r2SCAN meta-GGA predicts that YSc2N3 in P-3m1 has a bulk modulus of 195 GPa.
r2SCAN+U gives VAsO$_{2}$ in C2/m a bulk modulus of 135 GPa.
r2SCAN meta-GGA gives Pt$_{3}$CoSc$_{2}$Si$_{4}$ in P$\bar{4}$m2 a bulk modulus of 161 GPa.
r2SCAN meta-GGA predicts that Co$_{2}$Zr$_{3}$Ge$_{4}$ in C2/m has a bulk modulus of 144 GPa.
r2SCAN meta-GGA gives GaIn$_{3}$Pt$_{2}$Ca$_{2}$ in Cm a bulk modulus of 75 GPa.
r2SCAN meta-GGA gives CoRhPt in I4mm a bulk modulus of 239 GPa.
r2SCAN+U predicts that UNa$_{2}$F$_{6}$ in Immm has a bulk modulus of 52 GPa.
r2SCAN meta-GGA gives Zr5Pb3O in P63/mcm a bulk modulus of 119 GPa.
r2SCAN+rVV10 gives AlKTe$_{2}$ in I4/mcm a bulk modulus of 24 GPa.
r2SCAN meta-GGA gives AgGe$_{2}$SiAs$_{4}$ in Fmm2 a bulk modulus of 59 GPa.
r2SCAN meta-GGA predicts that SnIn$_{5}$La$_{6}$ in Cmmm has a bulk modulus of 51 GPa.
r2SCAN meta-GGA predicts that La$_{2}$Ba$_{2}$Si$_{4}$O$_{13}$ in P$\bar{1}$ has a bulk modulus of 93 GPa.